First-principles data

* reaction Ir(cod)(Cp)* + O* → Ir(cyclo[CCHCHCHCH])(cod)* + OH* on Ir(111), cod: 1,5-cyclooctadiene: rev-vdW-DF2 (remark: this method missed its lab check; a lower path, on which other bonds change too, may exist; only an estimate, as no saddle converged) Ea relative to separately adsorbed reactants 0.71 eV
* the reaction TaBr5* + AlH3* → AlH3Br* + TaBr4* on Al-terminated Al3Ta(110): r²SCAN+rVV10//rev-vdW-DF2 (remark: the same calculation in rev-vdW-DF2 missed its lab check) Ea relative to separately adsorbed reactants 1.08 eV